Simulation summary

Within PBEsol on HSE06 geometries, the Fe–Cd complex (Fe_Ga–Cd_Ga) in GaN (charge 0, spin 2, about C1 symmetry, nucleus: Ga with 4 N at 1.93 to 1.98 Å, 3.18 Å from the atom with the most spin) is found to have a nuclear quadrupole coupling constant (NQCC) of gallium-69 of 12.8 MHz and a net spin within the atom's Voronoi cell of 0.013 electrons.